DFT results

Q: What does rSCAN give for orthorhombic O3Pb2Pd (space group #71)?
A: The density of states within about 0.2 eV of the Fermi level is 0.108 states/eV per atom.

Q: What does r²SCAN give for hexagonal CN2Nb2Ta (space group #187) ((0001) biaxial strain, ε = +4.5%)?
A: The density of states within about 0.2 eV of the Fermi level is 0.432 states/eV per atom.

Task: estimate the revPBE+D3(BJ) result for Ag3Cu3Sn2 (space group Pmm2) (-0.75% biaxial strain in the (001) plane).
Answer: density of states within about 0.2 eV of the Fermi level 0.269 states/eV per atom

Q: What does GGA-PBE give for monoclinic Ag2Au3Sn (space group #12)?
A: The density of states within about 0.2 eV of the Fermi level is 0.229 states/eV per atom.

Task: estimate the rSCAN result for rhombohedral C2CrMo (space group #166) (+2% equibiaxial strain in (0001), other strain components zero).
Answer: density of states within about 0.2 eV of the Fermi level 0.411 states/eV per atom, mean Fermi velocity 3.659 10⁵ m/s, spin polarisation near the Fermi level 12.62 %, largest spin moment on one atom 2.487 μB, energy relative to the unstrained cell 15.70 meV/atom and mean in-plane stress, positive in tension 12.70 GPa

Q: What does vdW-DF-C09 give for rhombohedral ordered Hf0.6Zr0.4N (space group #166)?
A: The density of states within about 0.2 eV of the Fermi level is 0.320 states/eV per atom.

Task: estimate the GGA-PBE result for rhombohedral CNNb2 (space group #166).
Answer: density of states within about 0.2 eV of the Fermi level 0.314 states/eV per atom and mean Fermi velocity 7.391 10⁵ m/s

Task: estimate the LDA result for orthorhombic Ag3CuIn4 (space group #25) (+1.5% equibiaxial strain in (001), other strain components zero).
Answer: density of states within about 0.2 eV of the Fermi level 0.365 states/eV per atom

Q: What does LDA+SOC give for PbZnSTe (space group P4/mmm) (at 1.5 GPa)?
A: The density of states within about 0.2 eV of the Fermi level is 0.362 states/eV per atom and the mean Fermi velocity is 5.357 10⁵ m/s.

Task: estimate the r²SCAN result for hexagonal CoSe (space group #194).
Answer: density of states within about 0.2 eV of the Fermi level 0.778 states/eV per atom and mean Fermi velocity 2.921 10⁵ m/s

Q: What does GGA-PBE give for Hg2BiBr (space group R-3m) (at 4 GPa)?
A: The density of states within about 0.2 eV of the Fermi level is 0.454 states/eV per atom and the mean Fermi velocity is 6.447 10⁵ m/s.

Q: What does GGA-PBE give for rhombohedral CHfMoN (space group #160)?
A: The density of states within about 0.2 eV of the Fermi level is 0.396 states/eV per atom and the mean Fermi velocity is 5.107 10⁵ m/s.

Task: estimate the GGA-PBE result for monoclinic MnNbSi2 (space group #4) (+1.6% [010] uniaxial strain).
Answer: density of states within about 0.2 eV of the Fermi level 0.655 states/eV per atom, spin polarisation near the Fermi level 6.23 % and largest spin moment on one atom 1.428 μB

Q: What does r²SCAN give for CuO (space group P42/mmc)?
A: The density of states within about 0.2 eV of the Fermi level is 0.550 states/eV per atom and the mean Fermi velocity is 2.981 10⁵ m/s.

Q: What does PW91 give for bcc Ta?
A: The density of states within about 0.2 eV of the Fermi level is 1.363 states/eV per atom and the mean Fermi velocity is 5.889 10⁵ m/s.

Task: estimate the GGA-PBEsol result for monoclinic ordered PdNiSi0.5Ge1.5 (space group #6) (+3% equibiaxial strain in (001), other strain components zero).
Answer: density of states within about 0.2 eV of the Fermi level 0.311 states/eV per atom, energy relative to the unstrained cell 25.58 meV/atom and mean in-plane stress, positive in tension 8.878 GPa